According to PBEsol on HSE06 geometries, substitutional Au in diamond cubic Si (charge 0, spin 1/2, about C1 symmetry, nucleus: Si with 3 Si at 2.30 to 2.39 Å and 1 Au at 2.41 Å, 3.82 Å from the atom with the most spin) (remark: not the lowest state that a search found; the ground state is unsure; rough, as it's sensitive to the k-mesh; the isotropic part lacks core polarization) has an isotropic part of the ²⁹Si hyperfine tensor of 9.48 MHz and an A_dip(²⁹Si) (A∥ = A_iso + 2A_dip) of 1.57 MHz.